crystal & symmetry & case & theory & result \\
\hline
RbMnCrS2 & Cmme & - & r2SCAN & calculated density 3.84 g/cm³; energy above the convex hull of competing phases 23 meV per atom; E_coh 3.77 eV per atom \\
URuSi & Pnma & spin-unpolarized & r2SCAN & calculated density 12.31 g/cm³; E_coh 6.04 eV per atom; DOS at the Fermi level 1.434 per eV per atom \\